amorphous zinc tin gallium oxide (Zn0.55Sn0.3Ga0.15O1.375)
functional: r2SCAN+rVV10
remark: a learned potential made the glass
mass density: 5.93 g/cm^3